{"formula": "InAu", "sg": "No. 141", "xc": "DFT (r2SCAN)", "density of states within about 0.2 eV of the Fermi level [states/eV per atom]": 0.367, "mean Fermi velocity [10⁵ m/s]": 11.23}
{"formula": "Heusler SnPd₂Sc", "xc": "hybrid DFT (HSE06)", "density of states within about 0.2 eV of the Fermi level [states/eV per atom]": 0.355, "mean Fermi velocity [10⁵ m/s]": 6.739}